At the r2SCAN level, an O vacancy with added 2 F near the interface of Al2O3 on In0.5Ga0.5As(110) (0.3 Å into the amorphous Al2O3 from interface 1, the upper (110) face of In0.5Ga0.5As against Al2O3) (remark: one site in one model; includes a wider rearrangement of the stack; not checked against measurements) shows an E_bind(2 F) referenced to free atoms, positive for binding, q = 0 for both initial and final states of 9.89 eV, a binding energy relative to 2 atomic F (positive if bound), EF = 0 at the In0.5Ga0.5As VBM of 9.89 eV, a binding energy relative to 2 free F atoms (positive if bound), Fermi level at mid-gap of In0.5Ga0.5As of 9.89 eV and a binding energy w.r.t. 2 gas-phase F atoms (positive when bound), Fermi level at the conduction band edge of In0.5Ga0.5As of 9.89 eV.